Computed values

Calculations on MnCo intermetallic (Pnma) with r2SCAN meta-GGA yield an electronic density of states near the Fermi level (within about 0.2 eV) of 0.974 states/eV per atom.
With DFT-LDA, we obtain for Sn2MoS2Se4 (P3m1) (at 3 GPa) an electronic density of states near the Fermi level (within about 0.2 eV) of 0.188 states/eV per atom.
With OFR2, we obtain for MnPd intermetallic (P4/mmm) (at 3 GPa) (remark: not the ground state) an electronic density of states near the Fermi level (within about 0.2 eV) of 0.354 states/eV per atom, an average v_F of 6.866 10⁵ m/s, a spin polarisation in the vicinity of the Fermi level of -28.69 % and a largest local magnetic moment (spin contribution) of 3.986 μ_B. As measured, MnPd (CuAuI type, P4/mmm) at ambient pressure has an ordered moment of 4.4 μB (for Mn, 298 K, neutron diffraction).
With r2SCAN meta-GGA, we obtain for NbMoIr6 intermetallic (P-6m2) an electronic density of states near the Fermi level (within about 0.2 eV) of 0.467 states/eV per atom.
Calculations on Bi5As4S (Immm) with r²SCAN-L yield an electronic density of states near the Fermi level (within about 0.2 eV) of 0.491 states/eV per atom.
Calculations on PdCuAuIn intermetallic (Pmmm) with vdW-DF2 yield an electronic density of states near the Fermi level (within about 0.2 eV) of 0.445 states/eV per atom and an average v_F of 7.002 10⁵ m/s.
Calculations on NiAs-type NbS (started as NiAs type) with DFT (PBEsol) yield an electronic density of states near the Fermi level (within about 0.2 eV) of 0.660 states/eV per atom, an average v_F of 5.234 10⁵ m/s, a modulus of rigidity (Hill average) of 111.3 GPa, a Young's modulus E in the Hill approximation of 281.6 GPa, an elastic constant C11 of 279.2 GPa and an elastic constant C12 of 140.1 GPa.
Calculations on WMoRuCo intermetallic (Pmm2) with r2SCAN meta-GGA yield an electronic density of states near the Fermi level (within about 0.2 eV) of 1.015 states/eV per atom and an average v_F of 3.625 10⁵ m/s.
Calculations on Fe5Pt4Co (P4/mmm) with WC yield an electronic density of states near the Fermi level (within about 0.2 eV) of 0.763 states/eV per atom, a spin polarisation in the vicinity of the Fermi level of -48.66 % and a largest local magnetic moment (spin contribution) of 2.991 μ_B.
With r2SCAN meta-GGA, we obtain for ordered ZnSe0.5Te0.5 (Pmmn) an electronic density of states near the Fermi level (within about 0.2 eV) of 0.246 states/eV per atom.
With MS1, we obtain for WGe2 (tungsten germanide) (P6_222) an electronic density of states near the Fermi level (within about 0.2 eV) of 0.243 states/eV per atom.
Calculations on IrCo3Al4 intermetallic (P4/mmm) with DFT (PBEsol) yield an electronic density of states near the Fermi level (within about 0.2 eV) of 0.466 states/eV per atom, a modulus of rigidity (Hill average) of 119.0 GPa, a Young's modulus E in the Hill approximation of 299.4 GPa, an elastic constant C11 of 317.2 GPa, an elastic constant C12 of 165.6 GPa and an elastic constant C13 of 136.6 GPa.
Calculations on Zn2Au3AgMg2Ca2 (C2) with r2SCAN meta-GGA yield an electronic density of states near the Fermi level (within about 0.2 eV) of 0.383 states/eV per atom.
With DFT-LDA, we obtain for TaN (P63mc) an electronic density of states near the Fermi level (within about 0.2 eV) of 0.223 states/eV per atom.
Calculations on PtAuIn3 intermetallic (P2/m) with WC yield an electronic density of states near the Fermi level (within about 0.2 eV) of 0.314 states/eV per atom.
Calculations on RhGe (F-43m) with DFT-LDA yield an electronic density of states near the Fermi level (within about 0.2 eV) of 0.397 states/eV per atom and an average v_F of 8.268 10⁵ m/s.